Within r²SCAN, bismuth diffusion by exchange with a vacancy in AlNTi2 in P63/mmc, No. 194 (Al-site substitutional–vacancy pair, vacancy also on the Al site) is found to have a Bader charge of Bi (in the lowest state) of -1.32 e, a magnetic moment of Bi (in the lowest state) of 0 μB, a relaxation volume (in the lowest state) of 6.0 Å³, a shortest Bi-Ti distance (in the lowest state) of 2.79 Å and a shortest Bi-Al distance (in the lowest state) of 3.03 Å.

Bismuth diffusion by exchange with a vacancy in NiSi (nickel monosilicide) in Pnma, No. 62 (Si sublattice, paired with V_Si, lattice parameters b < a < c) was studied in r²SCAN, where its Bader charge of Bi (at the transition state) equals 0.41 e, its magnetic moment of Bi (at the transition state) equals 0 μB, its relaxation volume (at the transition state) equals 13.1 Å³, its shortest Bi-Ni distance (at the transition state) equals 2.44 Å and its shortest Bi-Si distance (at the transition state) equals 2.78 Å.

Bismuth diffusion by exchange with a vacancy in NbN (niobium nitride) in P-6m2, No. 187 (N-site substitutional–vacancy pair, vacancy also on the N site) was studied in r²SCAN, where its Bader charge of Bi (at the transition state) equals -0.69 e, its magnetic moment of Bi (at the transition state) equals 0 μB, its relaxation volume (at the transition state) equals 26.2 Å³, its shortest Bi-Nb distance (at the transition state) equals 2.47 Å and its shortest Bi-N distance (at the transition state) equals 2.97 Å.

Within r²SCAN, bismuth substituting for ruthenium (BiRu) in RuAl (ruthenium aluminide) in Pm-3m, No. 221 is found to have a Bader charge of Bi of -0.57 e, a magnetic moment of Bi of 0 μB, a relaxation volume of 12.5 Å³, a shortest Bi-Al distance of 2.82 Å and a shortest Bi-Ru distance of 2.91 Å.